DFT results

CuNiS₄ (C2/c), isolated sheet, 1 layer by r²SCAN+rVV10 → calculated band-gap energy 0.0 eV
In₃Se (11-20) surface (R-3m), 7.8 Å film by DFT-HSE06 → calculated band-gap energy 0.0 eV